First-principles data

Formula & Space group & Case & Method & Remark & Result & measured \\
\hline
HgSb$_{2}$Te$_{2}$Cl$_{2}$ & No. 12 & - & DFT-r2SCAN & doubtful & mean electronic relative permittivity 10.05; long-wavelength refractive index (mean over directions) 3.170 & - \\
RuCd$_{2}$ & No. 123 & on the lattice of RuIn2 & DFT-HSE06 & doubtful: the cells may be in different spin or electronic states, so their differences needn't come from the stated change & density of states within about 0.2 eV of the Fermi level 0.558 states/eV per atom; mean Fermi velocity 3.607 10⁵ m/s & - \\
Na$_{3}$SbS$_{2}$Se$_{2}$ & No. 42 & - & PET-OMAD-S (machine-learned potential) & - & bulk modulus 22 GPa & - \\
cubic perovskite BaFeO$_{3}$ & - & +2.4% biaxial strain in the (111) plane & HISS & without LO-TO splitting & highest zone-center phonon 446 cm-1 & - \\
Sn$_{2}$Si & No. 74 & - & r²SCAN-L & - & density of states within about 0.2 eV of the Fermi level 0.087 states/eV per atom & - \\
L12 HfPt$_{3}$ & No. 221 & - & DFT-PBEsol & - & resistivity at 300 K 7 μΩ cm & - \\
LiS8 & P-1 & at 1.5 GPa & SCAN+rVV10 & - & volume 20 Å³/atom & - \\
Cs$_{3}$RbAu$_{2}$AsP & No. 6 & on the lattice of Cs3KAu2AsP & DFT-HSE06 & - & computed band gap 1.3 eV & - \\
chalcopyrite copper aluminum ditelluride & - & +3% biaxial strain in the (100) plane, other dimensions held & DFT-HSE06 & - & computed band gap 1.9 eV & unstrained CuAlTe2 (I-42d): band gap = 2.06 eV (approximate) \\
BGe$_{2}$P & No. 122 & - & DFT-PBEsol & - & transverse speed of sound in a polycrystal 4.203 km/s; elastic Debye temperature 540.7 K & - \\
alpha-PbO & P4/nmm & +3% uniaxial strain along [001] & r²SCAN+rVV10 & doubtful: the pseudopotential, basis or grid may have caused an error & energy relative to the unstrained cell 0.461 meV/atom; uniaxial stress, positive in tension 0.510 GPa & - \\
trigonal barium disilicide & - & -2.4% uniaxial strain along [0001] & DFT-HSE06 & - & density of states within about 0.2 eV of the Fermi level 0.223 states/eV per atom; mean Fermi velocity 6.100 10⁵ m/s; energy relative to the unstrained cell 3.783 meV/atom; uniaxial stress, positive in tension -1.959 GPa & - \\
TiAgZnAl & No. 216 & - & HSE03+SOC & without LO-TO splitting & highest zone-center phonon 232 cm-1 & - \\
YNiAl$_{2}$ & No. 63 & - & HISS & - & volume 18 Å³/atom & - \\
ZrCoNiSi2 & I-4m2 & +2% uniaxial strain along [001] & PET-OMat-S (machine-learned potential) & - & volume 14 Å³/atom & - \\
TaAuNi$_{2}$ & No. 139 & on the lattice of TaRhNi2 & DFT-r2SCAN & - & density of states within about 0.2 eV of the Fermi level 0.719 states/eV per atom; mean Fermi velocity 2.713 10⁵ m/s; largest spin moment on one atom 0.000 μB & - \\